Calculated properties

## largely disordered Zn3Ca on amorphous Al2O3 with 7 O/nm² between them
r2SCAN results
remark: a learned potential made the glass; this method failed its lab check
effective work function: 3.713 eV

## ScGe deposited on Cd<sub>2</sub>SeTe(001)
r2SCAN results
interface energy: -0.67 J/m²